DFT results

* Ba-doped polar orthorhombic ZrO2 (Pca2₁) with Ba on 3.12% of cation sites and charge-compensating vacancies on 1.56% of O sites, coherently strained (001) film, -3% biaxial, disorder represented by one Zr31BaO63 quasirandom cell, single ferroelectric domain, 1-axis long, 3-axis parallel to the fluorite-referenced polarization: r²SCAN+rVV10 (remark: not checked against measurements) elastic constant C44 90 GPa, elastic constant C55 98 GPa, elastic constant C66 139 GPa